ωB97X-D3(BJ) predicts that gaseous YH(OMe)2⁺ (doublet, rearranged, cation of: hydridodimethoxoyttrium) has a zero-point energy of 2.596 eV.
DD-PBE0 on r2SCAN geometries predicts that an added Zn atom in a-SiO2 (in the 0 charge state, mean over the most stable site of each cell) (remark: not checked against measurements; a learned potential made the glass) has a solution energy relative to an isolated Zn atom of 0.10 eV.